{"compound": "Y3Rh4Zn4", "space_group": "Immm", "method": "r²SCAN", "volume [Å³/atom]": 18.0}
{"compound": "La6P3TeS2", "space_group": "C2/m", "method": "r2SCAN+rVV10", "elastic constant (C11) [GPa]": 167, "elastic constant (C12) [GPa]": 26.7, "elastic constant (C13) [GPa]": 31.7, "elastic constant (C22) [GPa]": 133, "elastic constant (C23) [GPa]": 71.7, "elastic constant (C33) [GPa]": 126}
{"compound": "Na3PSe3S", "space_group": "R3c", "method": "r²SCAN", "distance to the next valence band [eV]": 0.12}
{"compound": "HfTiAl", "space_group": "P6_3/mmc", "method": "r²SCAN", "resistivity times mean free path along worst axis [×10⁻¹⁶ Ω m²]": 14.8}
{"compound": "YbCd3O4", "space_group": "Cmmm", "method": "HSE", "sizes of the largest moments within atomic spheres (Yb) [μB]": 0.42}
{"compound": "Gd2AgHg", "space_group": "Fm-3m", "method": "r²SCAN", "absorption of a small sphere in water (400 to 700 nm) [μm²/μm³]": 23, "absorption of a small sphere in water (700 to 1350 nm) [μm²/μm³]": 7.7}
{"compound": "Ti2Rh2Au", "space_group": "P4/mbm", "method": "r²SCAN", "interband ε2 (3 eV)": 20, "interband ε2 (5 eV)": 12}
{"compound": "ErRh2Ge2", "space_group": "I4/mmm", "method": "r²SCAN", "width of hyperbolic range [eV]": 0.00, "mean interband ε2 from 800 to 2500 nm": 31}
{"compound": "CuReF6", "space_group": "P-1", "method": "r2SCAN shifted to the HSE06 gap", "refractive index at 589 nm (perpendicular to the ac plane)": 1.69, "refractive index at 589 nm (at 38° from a)": 3.14, "refractive index at 589 nm (at 39° from c)": 3.94}
{"compound": "Li4BiInO6", "space_group": "C2", "method": "r²SCAN", "field gradient Vzz (Bi) [×10²¹ V/m²]": 5.04, "field gradient's asymmetry (Bi)": 0.96, "quadrupole coupling size (Bi) [MHz]": 51.4, "highest NQR line (Bi) [MHz]": 7.89, "field gradient Vzz (In) [×10²¹ V/m²]": 3.17, "field gradient's asymmetry (In)": 0.02}
{"compound": "orthorhombic perovskite TbRhO3", "method": "r²SCAN", "electron effective mass [m_e]": 2.80}
{"compound": "PdV2S5", "space_group": "C2/m", "method": "r²SCAN", "mean Bader charge (Pd) [e]": 0.34, "mean Bader charge (V) [e]": 1.52, "mean Bader charge (S) [e]": -0.68}
{"compound": "Ni5Sn7", "space_group": "I4mm", "method": "r²SCAN", "unscreened plasma energy of free electrons [eV]": 3.81, "least unscreened plasma energy over polarisations [eV]": 3.56, "lowest plasmon [eV]": 15.02, "plasmonic quality −ε1/ε2 at 633 nm": 0.04, "sunlight absorbed by an opaque piece [%]": 40, "daylight through a 10 nm film [%]": 23}
{"compound": "Sr2PdP2", "space_group": "C2/m", "method": "r²SCAN", "nearest neighbours (P–P) [Å]": 2.23, "nearest neighbours (Pd–P) [Å]": 2.37, "nearest neighbours (Sr–P) [Å]": 3.09}
{"compound": "EuCuScTe3", "space_group": "Cmcm", "method": "r2SCAN+rVV10", "sizes of spin moments (with spin-orbit coupling, Eu) [μB]": 6.87, "net spin moment (with spin-orbit coupling) [μB per formula unit]": 6.97}
{"compound": "C13H11ClO3S", "space_group": "P-1", "method": "r2SCAN+rVV10", "energy above hull [meV/atom]": 241, "cohesive energy [eV/atom]": 4.98, "density [g/cm³]": 1.56}
{"compound": "Ra2Cu2US5", "space_group": "C2/m", "method": "HSE", "computed least direct gap [eV]": 1.95}
{"compound": "CsBaFe3F12", "space_group": "C2/c", "method": "r2SCAN+U", "Curie Weiss temperature [K]": -308}
{"compound": "SrMg3Al8", "space_group": "P3m1", "method": "r²SCAN", "width of hyperbolic range [eV]": 0.00, "mean interband ε2 from 800 to 2500 nm": 84}
{"compound": "Y3MgAl2", "space_group": "P-3m1", "method": "r²SCAN", "plasma frequency [eV]": 2.70, "rms Fermi velocity [×10⁵ m/s]": 3.64, "resistivity times mean free path [×10⁻¹⁶ Ω m²]": 26.6, "lowest plasma frequency [eV]": 2.59, "highest plasma frequency [eV]": 2.92, "resistivity times mean free path along best axis [×10⁻¹⁶ Ω m²]": 24.6}
{"compound": "Ag3O", "space_group": "P-31m", "method": "r²SCAN", "shear modulus [GPa]": 31.4, "Young's modulus [GPa]": 86.2, "Poisson ratio": 0.37, "density [g/cm³]": 9.25, "hydrostatic bulk modulus [GPa]": 111, "universal anisotropy index": 1.9}
{"compound": "CeZr2GeO8", "space_group": "I-42m", "method": "r²SCAN", "distance to the next conduction band [eV]": 0.00, "hole mass [m_e]": 1.9, "hole density of states mass [m_e]": 5.4, "effective density of valence states at 300 K [per cm³]": 3.2e+20, "distance to the next valence band [eV]": 0.25}
{"compound": "C10H13Cl3CoN4", "space_group": "Cc", "method": "HSE", "computed band gap [eV]": 3.73}
{"compound": "Nb4Ni5Sn5", "space_group": "I-4", "method": "r2SCAN shifted to the HSE06 gap", "refractive index at long wavelengths": 4.97, "electronic permittivity": 24.7, "refractive index at 589 nm": 4.67, "birefringence at long wavelengths": 0.021, "birefringence at 589 nm": 0.904, "onset of direct absorption at 1 per μm [eV]": 0.93}